Computed values

DFT (PBEsol) run on Ni2SiO4 [Fd-3m], Mn substituting for Ni, 1 in 8 (remark: doubtful: the moment doesn't fit the electron count, so bands are partly filled on this k-mesh) finished: net spin moment of the cell = 18.6 μB, largest spin moment on one atom = 4.029 μB
DFT (r2SCAN) run on tetragonal TiPt₈ [I4/mmm], (100) slab, film 12.4 angstroms in thickness (remark: doubtful) finished: density of states within about 0.2 eV of the Fermi level = 1.046 states/eV per atom
hybrid DFT (HSE06) run on CaRuIrSi2 [I-4m2], (100) surface, 6.2 Å film finished: density of states within about 0.2 eV of the Fermi level = 0.350 states/eV per atom
vdW-DF2 run on cubic Cs₂NaTiCl₆ [Fm3̄m], (110) slab, film 14.6 angstroms in thickness finished: density of states within about 0.2 eV of the Fermi level = 0.671 states/eV per atom, spin polarisation near the Fermi level = 100 %, largest spin moment on one atom = 0.926 μB
hybrid DFT (HSE06) run on monoclinic La₂Rh₂Zn [C2/c], (001) slab, film 7.7 angstroms in thickness (remark: doubtful: it includes the strain energy of another functional's geometry) finished: surface energy = 1.23 J/m2
HSE12s run on tetragonal ordered Ba₀.₈Sr₀.₂Zn [P4/mmm], (110) slab, film 5.6 angstroms in thickness finished: work function = 2.45 eV
hybrid DFT (HSE06) run on orthorhombic Ca₂SnS₄ [Pbam] finished: calculated band gap = 1.77 eV [measured: Ca2SnS4 (orthorhombic): band gap 2.32 eV]
DFT (r2SCAN) run on monoclinic Sr₅Ga₉ [C2/m], neutral missing Sr atom (18-fold site), supercell size: 42 atoms finished: mean outward shift of the defect site's first shell of neighbours = -0.019 Å, largest shift of a host atom = 0.277 Å
hybrid DFT (HSE06) run on monoclinic Y₄SnPTe₂ [P2/m] finished: density of states within about 0.4 eV of the Fermi level = 0.257 states/eV per atom
hybrid DFT (HSE06) run on tetragonal AgZnTe₂ [I4̄2d], (110) slab, film 8.8 angstroms in thickness finished: calculated band gap = 0.00 eV
DFT (r2SCAN) run on tetragonal Pt₅Pd [P4/mmm] finished: lattice constant a = 2.781 Å, lattice constant c = 11.81 Å
DFT (PBEsol) run on monoclinic CuBSSe [Cc] finished: formation energy = -0.27 eV/atom